We ran DFT-r2SCAN on orthorhombic InGa2N3 in C222, #21 and found that its lowest optical phonon at the zone centre (negative if imaginary) is 125.2 cm⁻¹. We ran PET-MAD-S 1.6 (machine-learned potential) on Tl2CdGeTe4 in I-42m (-1% uniaxial strain along [001]) and found that its lowest optical phonon at the zone centre (negative if imaginary) is 21.26 cm⁻¹.